Formula; Symmetry; Functional; Result
Hf3TiRh4; P4/mmm; r2SCAN; N(E_F) 0.89 per eV per atom
MnFe3Cr2(PO4)6; P1; HSE06; computed E_gap 2.95 eV
C5H6N4O3; P21/c; r2SCAN+rVV10 shifted to the HSE06 gap; "refractive index at 589 nm for light polarized along b 1.76; 589 nm index of refraction with vibration direction nearly normal to (001) 1.90; refractive index n at 9° from [100] (λ = 589 nm) 1.93"
C24H16F4I2N2; P-1; r2SCAN+rVV10; "Pugh's ductility index (B/G) 2.26; longitudinal wave speed c_L 3.53 km/s; S-wave velocity V_S 1.86 km/s; Debye sound velocity v_D 2.08 km/s; θ_Debye 279 K; κ_L,min 0.82 W m⁻¹ K⁻¹"
CeAgTeS; R-3m; r2SCAN+rVV10; electron effective mass m* 6.30 m_e
Tl4OF2; I-42m; r2SCAN+rVV10; "F 2p orbital occupancy per atom 5.6; centre of gravity of the occupied F 2p states with respect to the top of the valence band -3.86 eV"
C12H16CoN2O8; Imm2; r2SCAN+rVV10 shifted to the HSE06 gap; "long-wavelength refractive index 1.71; ε_∞ 2.91; index of refraction at 589 nm 1.74; optical anisotropy Δn in the long-wavelength limit 0.194; optical birefringence at 589 nm 0.238; constringence 22"
C20H20N6O8Zn; P-1; HSE06; "computed E_g (direct) 3.88 eV; computed electronic band gap E_g with SOC included 3.85 eV"
TaCo3Ga2; P-3m1; r2SCAN; "Im ε_inter at ħω = 0.5 eV 20; Im ε_inter at ħω = 0.75 eV 19; Im ε_inter at ħω = 1 eV 22; Im ε_inter at ħω = 1.25 eV 23; Im ε_inter at ħω = 1.5 eV 25; Im ε_inter at ħω = 2 eV 21"
quicksilver; P6/mmm; r2SCAN; "lightness in the CIE L*a*b* color space 80; colour parameter a* 0.00; b* (CIELAB color) -6; colour coordinate C* (CIELAB) 6"
TaMoIrPt; Pmmm; r2SCAN; resistivity–mean free path product along the worst axis 10.3 ×10⁻¹⁶ Ω m²
Ba2In2Sn7; C2/m; r2SCAN; "mean net atomic charge of Ba from Bader analysis 1.22 e; mean net atomic charge of In from Bader analysis -0.01 e; mean net atomic charge of Sn from Bader analysis -0.34 e"